* PbZn3Se2STe [Cm]: PBEsol bulk modulus 46 GPa
* GeHfO8Pb2 [Cmm2]: PBEsol bulk modulus 176 GPa